CrF3·9H2O in R3 / r2SCAN+U+rVV10 / electron DOS effective mass 23 m₀ / electron effective density of states (Nc) at room temperature 2.7e+21 per cm³ / energy difference from the first conduction band to the next with the same spin 0.00 eV / spin splitting between the conduction band edges 0.54 eV / mh* (DOS) 21 m₀ / valence band effective density of states Nv at room temperature 2.4e+21 per cm³
C1 Ga1 Ru1 Sc2 in P4/mmm / r2SCAN / worst-axis resistivity scaling figure of merit ρ0 × λ 13.9 ×10⁻¹⁶ Ω m²